Simulation summary

formula	symmetry	theory	remark	result
TiHf5N6	P-3m1	PET-OMat-S (machine-learned potential)	-	C44 170.0 GPa; VRH Poisson's ratio 0.262
TiCdCu2S4	I-42m	PET-OMat-S (machine-learned potential)	-	C44 23.46 GPa
Ga2AlAs3	I-4m2	GFN1-xTB (tight binding)	-	C44 35.09 GPa; VRH Poisson's ratio 0.295; polycrystalline P-wave velocity 4.532 km/s; aggregate shear-wave velocity V_S 2.445 km/s; Debye temperature (elastic) 284.9 K
ordered Sc0.5In0.5N	R-3m	PET-MAD-S 1.6 (machine-learned potential)	-	C44 89.94 GPa
chernovite (YAsO4)	-	GGA-PBE	-	C44 59.35 GPa; VRH Poisson's ratio 0.309; polycrystalline P-wave velocity 6.467 km/s; aggregate shear-wave velocity V_S 3.400 km/s; Debye temperature (elastic) 474.8 K
Pt3Ti3Ge2Si	P3m1	PET-OMat-S (machine-learned potential)	-	C44 52.63 GPa
Li4Ag2PbBi	R3m	PET-OMAD-S (machine-learned potential)	-	C44 15.07 GPa; VRH Poisson's ratio 0.345; polycrystalline P-wave velocity 2.938 km/s; aggregate shear-wave velocity V_S 1.429 km/s; Debye temperature (elastic) 180.5 K
AlZnScO4	R3m	rigid-ion Morse (force field)	-	C44 78.01 GPa
NiPdCo	P3m1	MACE-MPA-0 (machine-learned potential)	-	C44 82.43 GPa; VRH Poisson's ratio 0.299; polycrystalline P-wave velocity 5.581 km/s; aggregate shear-wave velocity V_S 2.990 km/s; Debye temperature (elastic) 426.5 K
GaFe2PrSb	I4mm	SevenNet-l3i5 (machine-learned potential)	doubtful: it relaxed to a cell whose proportions differ from the given one's by over 8%	C44 44.93 GPa; VRH Poisson's ratio 0.273; polycrystalline P-wave velocity 3.860 km/s; aggregate shear-wave velocity V_S 2.156 km/s; Debye temperature (elastic) 268.5 K
BiSbSe2Te	R3m	PET-OMAD-S+D3(BJ) (machine-learned potential)	-	C44 40.83 GPa
V4MoSi3	I4/mcm	PET-MAD-S 1.6 (machine-learned potential)	-	C44 86.05 GPa; frequency of the highest optical mode at Γ in the computed cell 510.3 1/cm; VRH Poisson's ratio 0.249; polycrystalline P-wave velocity 7.572 km/s; aggregate shear-wave velocity V_S 4.379 km/s; Debye temperature (elastic) 611.3 K